DFT results

bare Al(111) surface, surface Al atom (bonded to 6 Al, and to Cl of the adsorbate; 0.4 Å above the adsorbate-free surface's top heavy atom) beside reacted HCl (split into Cl (on Al) and H (on Al)), surface coverage 0.91 nm⁻²; r²SCAN+rVV10 (remark: other products may be lower); shortest Al-Al bond distance: 2.85 angstrom; longest Al-Al bond distance: 2.86 angstrom; Al–Cl bond length to the adsorbate: 2.18 angstrom